- cubic ScAg4Sn (F-43m, No. 216): rMS-RPBEl near-Fermi-level density of states (DOS, window half-width ≈ 0.4 eV) 0.636 states/eV per atom
- tetragonal Ta2Ni3 (P4/nmm, No. 129): revTPSS near-Fermi-level density of states (DOS, window half-width ≈ 0.4 eV) 0.521 states/eV per atom
- rhombohedral PtAu3 (R-3m, No. 166): PET-OMAD-S (machine-learned potential) volume per atom 16.4 Å^3/atom
- Co4LiGaGe2 (P4/mmm), 1 + 1 superlattice: optPBE-vdW volume per atom 11.6 Å^3/atom
- tetragonal Co2ZrSi2 (I4/mmm, No. 139): MACE-MPA-0 (machine-learned potential) volume per atom 13.6 Å^3/atom
- BaSrO2 (P-6m2), 3 + 3 superlattice: PET-OMAD-S (machine-learned potential) volume per atom 18.3 Å^3/atom
- Hf4CN2 (I-4m2): r²SCAN lattice parameter along the a axis 4.537 Å, lattice constant c 9.156 Å, volumetric mass density 13.29 g/cm^3, nearest-neighbor distance averaged over all atoms 2.233 Å, Hf–neighbour distance averaged over the 4 closest atoms 2.264 Å
- orthorhombic TiCoPtAl (Pmma, No. 51): LAK (remark: doubtful: the average over energy may be far from the value at the Fermi level itself, and can even change the other way) near-Fermi-level density of states (DOS, window half-width ≈ 0.4 eV) 0.671 states/eV per atom
- Hf3GeN (Cmcm): vdW-DF-C09 near-Fermi-level density of states (DOS, window half-width ≈ 0.4 eV) 0.409 states/eV per atom
- orthorhombic Hf2Zr2RuRh3 (Amm2, No. 38), superlattice period 1 + 1: PET-OMat-S (machine-learned potential) ΔH_f -0.81 eV atom⁻¹
- cubic Hf3Si (Pm-3n, No. 223): PBEsol near-Fermi-level density of states (DOS, window half-width ≈ 0.4 eV) 1.072 states/eV per atom
- Sb2SSe2, isolated sheet, bilayer, one layer rotated by 180°, Se directly above S: MGGAC calculated bandgap 0.78 eV
- orthorhombic AgNi (Cmmm, No. 65): PET-OMat-S (machine-learned potential) VRH shear modulus G 42.07 GPa, E_VRH 113.4 GPa, highest phonon frequency at q = 0 for the cell used in the calculation 277.4 cm⁻¹, polycrystalline Poisson's ratio ν (Hill average) 0.348, polycrystalline P-wave velocity 4.304 km s⁻¹, v_t (polycrystal) 2.079 km s⁻¹
- tetragonal RuNi (P4/nmm, No. 129): PBEsol near-Fermi-level density of states (DOS, window half-width ≈ 0.4 eV) 1.327 states/eV per atom
- Ti3Ge (Pm-3n): PET-MAD-S 1.6 (machine-learned potential) ΔH_f -0.45 eV atom⁻¹
- Ba2RuNbO6 (Fm-3m): SevenNet-l3i5 (machine-learned potential) polycrystalline Poisson's ratio ν (Hill average) 0.311, polycrystalline P-wave velocity 6.219 km s⁻¹, v_t (polycrystal) 3.255 km s⁻¹, elastic-constant Debye temperature T_D 450.9 K
- Ni2SnTe2, sheet: TM (remark: doubtful: it includes the strain energy of another functional's geometry) ΔH_f -0.27 eV atom⁻¹
- orthorhombic Sr2La2LiCuS2Te4 (Amm2, No. 38), superlattice period 1 + 1: r²SCAN volume per atom 29.1 Å^3/atom
- tetragonal Fe2Co4ZnSi (P4/mmm, No. 123), superlattice period 1 + 1: PBEsol volume per atom 10.8 Å^3/atom
- rhombohedral Hf3Nb3Si2 (R32, No. 155), superlattice period 1 + 1: PBEsol+DMFT largest paramagnetic-state d-shell local moment at long times 0.159 μB, largest unscreened (instantaneous) d-shell local moment 1.741 μB, quasi-particle mass in units of the bare band mass 1.071
- orthorhombic Ag5Sn (Cmmm, No. 65): LDA volume per atom 17.0 Å^3/atom
- monoclinic ordered ZnInAsSe0.5S0.5 (Pm, No. 6), superlattice period 2 + 2: HSE06 ΔH_f -0.56 eV atom⁻¹
- hexagonal ordered V2In0.5Ga0.5C (P-6m2, No. 187), superlattice period 3 + 3: MACE-MPA-0 (machine-learned potential) ΔH_f -0.46 eV atom⁻¹
- monoclinic ordered Mg0.75Zn0.25Se0.5S0.5 (Pm, No. 6), superlattice period 2 + 2: mBJ photon energy at which the absorption coefficient reaches 10 μm⁻¹ 4.801 eV, reflectivity R(λ = 589 nm) 12.26 %, refractive index n (λ = 589 nm) 2.077, extinction coefficient k at 589 nm 0.000, refractive index n (λ = 193 nm) 2.864, extinction coefficient k at 193 nm 1.175
- cubic Nb3Zn (Pm-3n, No. 223): MS-B86bl near-Fermi-level density of states (DOS, window half-width ≈ 0.4 eV) 1.244 states/eV per atom
- cubic perovskite YAlO3: SevenNet-l3i5 (machine-learned potential) bulk modulus 199 GPa [expt.: YAlO3 (Pnma): bulk modulus 192 GPa]
- monoclinic AgAuZnGeTe4 (P2, No. 3), superlattice period 2 + 2: r²SCAN ΔH_f -0.19 eV atom⁻¹
- orthorhombic ordered Ta0.5Nb0.5RuCoPt (Pmmm, No. 47), superlattice period 1 + 1: HSE06 near-Fermi-level density of states (DOS, window half-width ≈ 0.4 eV) 0.317 states/eV per atom
- tetragonal Sr2CaNBi (P4/mmm, No. 123): HSE06 calculated bandgap 0.64 eV
- orthorhombic LiMgYAg (Pmm2, No. 25), superlattice period 4 + 4: PBEsol ΔH_f -0.12 eV atom⁻¹
- tetragonal LaYCd6 (P4/mmm, No. 123), superlattice period 1 + 1: M11-L calculated bandgap 0.00 eV
- Fe2PtPdSiGe (P4mm), 1 + 1 superlattice: PBEsol+SOC total magnetic moment per atom 0.61 μ_B/atom